When the band of the Si-O stretch of OH bonded to Si (mixed with the motion of the slab's own bonds; 2 modes per cell) at the reacting site before the step O-HfI3* + NH3 → O-HfI2(NH2)* + HI (earlier: HfI4 binds at O-H and loses I as HI) on α-cristobalite SiO2(101) with 4.9 single silanols per nm² (1.6 nm² cell) is calculated with r²SCAN+rVV10 (remark: not checked against measurements), the infrared intensity (per cell, field normal to the surface) is 21 km/mol.